r2SCAN+rVV10 run on Mg-doped polar orthorhombic Hf₀.₅Zr₀.₅O₂ (Pca2₁) with Mg on 3.12% of cation sites and charge-compensating vacancies on 1.56% of O sites, (001)-oriented film at -1% biaxial strain, single Zr₁₆Hf₁₅MgO₆₃ special quasirandom structure finished: average Born effective charge of Mg = 2.26 e, average Born effective charge of Hf = 5.21 e, average Born effective charge of Zr = 5.31 e, average Born effective charge of O = -2.62 e
r2SCAN+rVV10 run on Mg-doped m-HfO₂ (P21/c), 3.12 cat% Mg, with 1.56% compensating O vacancies, εxx = εyy = -3% referred to the polar phase's (001) plane, this phase's own lowest-energy orientation, one SQS realization, Hf₃₁MgO₆₃ finished: average Born effective charge of Mg = 2.26 e, average Born effective charge of Hf = 5.12 e, average Born effective charge of O = -2.55 e
r2SCAN+rVV10 run on magnesium-doped tetragonal Hf₀.₅Zr₀.₅O₂ (space group P42/nmc) with Mg on 6.25% of its cation sites and compensating vacancies on 3.12% of its O sites, εxx = εyy = 0% referred to the polar phase's (001) plane, this phase's own lowest-energy orientation, one SQS realization, Hf₁₅Zr₁₅Mg₂O₆₂ (remark: the tetragonal cell is distorted, and is tetragonal only on average) finished: average Born effective charge of Mg = 2.23 e, average Born effective charge of Hf = 5.17 e, average Born effective charge of Zr = 5.30 e, average Born effective charge of O = -2.61 e